Compound, Space group, System, Functional, Remark, Result
alpha-SnO, P4/nmm, "Sb substituting for Sn, under +0.5% of biaxial strain in the (001) plane, 25% Sb", r²SCAN+D3(BJ), -, electronic density of states near the Fermi level (within about 0.4 eV) 0.201 states/eV per atom
NbWSSe₃, P3m1, -, PBE+D3(BJ), doubtful, electronic density of states near the Fermi level (within about 0.4 eV) 0.412 states/eV per atom
Ca₂Y₂CAs₂, P6̄m2, "N_C, 1 in 4", AM05, "doubtful: the average over energy may be far from the value at the Fermi level itself, and can even change the other way", electronic density of states near the Fermi level (within about 0.4 eV) 0.178 states/eV per atom
MnPd₂Li, Fm3̄m, "neutral Vac_Li, 32-atom cell", GGA-PBE, -, electronic density of states near the Fermi level (within about 0.4 eV) 0.328 states/eV per atom; spin polarization P close to the Fermi level -8.58 %; largest on-site spin moment 3.828 μ_B
GeSi₂C₂Sn, P3m1, "neutral Snᵢ, 24-atom cell", GGA-PBEsol, doubtful, electronic density of states near the Fermi level (within about 0.4 eV) 0.171 states/eV per atom
B2 CoFe, Pm3̄m, "neutral Co_Fe, 32-atom cell", GGA-PBE, -, electronic density of states near the Fermi level (within about 0.4 eV) 0.718 states/eV per atom; spin polarization P close to the Fermi level -58.31 %; M_tot per cell 71.84 μ_B; largest on-site spin moment 2.865 μ_B
YB₆, Pm3̄m, "Zr_Y, 1 in 4", DFT-LDA, -, electronic density of states near the Fermi level (within about 0.4 eV) 0.133 states/eV per atom
1T-TiSe₂, -, -, rev-vdW-DF2, -, electronic density of states near the Fermi level (within about 0.4 eV) 0.372 states/eV per atom
ordered W₀.₅Mo₀.₅Al₅, P312, -, SCAN, -, electronic density of states near the Fermi level (within about 0.4 eV) 0.193 states/eV per atom
WMoRu6, P-6m2, "neutral Mo-on-Ru antisite (site 2 of 2), 24-atom cell", GGA-PBE, -, electronic density of states near the Fermi level (within about 0.4 eV) 0.909 states/eV per atom
Ni3Cu3Sb2, P-4m2, "Bi substituting for Sb (next to 8 Cu and 4 Ni), 1 in 8", GGA-PBEsol, -, electronic density of states near the Fermi level (within about 0.4 eV) 0.536 states/eV per atom
SnGeSi₄, Cm, "P_Si (site 3 of 8), 1 in 24", r²SCAN, -, electronic density of states near the Fermi level (within about 0.4 eV) 0.102 states/eV per atom
IrCoNiSi₆, Imm2, -, GGA-PBE, -, electronic density of states near the Fermi level (within about 0.4 eV) 0.254 states/eV per atom
ordered Zr₀.₅Ti₀.₅N, P4/mmm, -, WC, -, electronic density of states near the Fermi level (within about 0.4 eV) 0.410 states/eV per atom
V₆SnSb, Pm3̄, "Ge_Sn, 1 in 4", GGA-PBE, doubtful, electronic density of states near the Fermi level (within about 0.4 eV) 0.983 states/eV per atom
orthorhombic W₂C, -, "neutral Wᵢ, 24-atom cell", GGA-PBEsol, -, electronic density of states near the Fermi level (within about 0.4 eV) 0.451 states/eV per atom
Hf₄C₃N, Pm3̄m, "neutral Vac_N, 32-atom cell", GGA-PBEsol, -, electronic density of states near the Fermi level (within about 0.4 eV) 0.213 states/eV per atom
MoNbS₄, P6̄m2, under -1.2% of biaxial strain in the (0001) plane, r²SCAN+D3(BJ), -, electronic density of states near the Fermi level (within about 0.4 eV) 0.348 states/eV per atom
MoRuN₂, P6₃/mmc, "neutral Vac_Mo, 32-atom cell", r²SCAN, -, electronic density of states near the Fermi level (within about 0.4 eV) 0.671 states/eV per atom
Ta2WMoC4, C2, "N substituting for C (next to 2 Mo, 3 Ta and 1 W), 1 in 12", r²SCAN, -, electronic density of states near the Fermi level (within about 0.4 eV) 0.472 states/eV per atom
HfTiMo₂S₄Te₄, P3m1, -, r²SCAN, -, electronic density of states near the Fermi level (within about 0.4 eV) 0.366 states/eV per atom
W₃Ge₂Si₄, C2/m, "Ga_Si (next to 1 Ge, 4 Si and 5 W), 12.5% Ga", GGA-PBEsol, -, electronic density of states near the Fermi level (within about 0.4 eV) 0.219 states/eV per atom
ordered In₀.₅Ga₀.₅Bi, P4̄m2, "Zn_Ga, 25% Zn", DFT-LDA, -, electronic density of states near the Fermi level (within about 0.4 eV) 0.379 states/eV per atom
WTaCuAl5, P4/mmm, "Ag substituting for Cu, 1 in 4", GGA-PBE, doubtful, electronic density of states near the Fermi level (within about 0.4 eV) 0.367 states/eV per atom
antifluorite Rh₂As, -, "Sb_As, 1 in 8", r²SCAN, -, electronic density of states near the Fermi level (within about 0.4 eV) 0.378 states/eV per atom
Zr₃Mn₂Ga₆, Pmmn, -, PW91, -, electronic density of states near the Fermi level (within about 0.4 eV) 0.525 states/eV per atom; spin polarization P close to the Fermi level 0.58 %; largest on-site spin moment 2.085 μ_B
TaMoCo₄, F4̄3m, "neutral Co_Mo, 24-atom cell", GGA-PBE, -, electronic density of states near the Fermi level (within about 0.4 eV) 1.502 states/eV per atom; spin polarization P close to the Fermi level -19.75 %; M_tot per cell 11.17 μ_B; largest on-site spin moment 1.386 μ_B
ordered MgS₀.₈Te₀.₂, R3̄m, -, GGA-PBE, -, electronic density of states near the Fermi level (within about 0.4 eV) 0.034 states/eV per atom
FeNiTlTeS, C222₁, -, RPBE, not the ground state, electronic density of states near the Fermi level (within about 0.4 eV) 0.727 states/eV per atom; spin polarization P close to the Fermi level 4.16 %; largest on-site spin moment 1.804 μ_B
W3GeSi5, Cm, "Al substituting for Si (site 1 of 5), 1 in 15", GGA-PBEsol, -, electronic density of states near the Fermi level (within about 0.4 eV) 0.180 states/eV per atom
Fe, Fm3̄m, "Cu_Fe, 1 in 27", GGA-PBEsol, "doubtful: the cells may be in different spin or electronic states, so their differences needn't come from the stated change", electronic density of states near the Fermi level (within about 0.4 eV) 1.407 states/eV per atom; spin polarization P close to the Fermi level 0.49 %; M_tot per cell 5.482 μ_B; largest on-site spin moment 1.213 μ_B
CoPt3Al6, P3m1, "neutral Al vacancy (site 1 of 6), 30-atom cell", GGA-PBEsol, -, electronic density of states near the Fermi level (within about 0.4 eV) 0.425 states/eV per atom